Calculated properties

Within r²SCAN, the (110) face of Nb5Cu4Si4 in I4/m, No. 87 is found to have a γ_surf of 2.1 J/m².
Pb15TiO17 in Pmm2, No. 25 was studied in r2SCAN+rVV10, where its net magnetic moment μ equals 0.0 Bohr magnetons per atom.
RbGeBr3 in Pna21, No. 33 was studied in G₀W₀@r2SCAN, before the exciton, where its theoretical QP gap Eg (G₀W₀, no e–h interaction) equals 3.48 eV.
Within r²SCAN, Pt4Si in P4/nmm is found to have an average volume per atom of 15 A^3/atom.